r²SCAN predicts that CaO2V (space group R-3m) (remark: not the ground state) has a net moment of 0.75 μB/atom.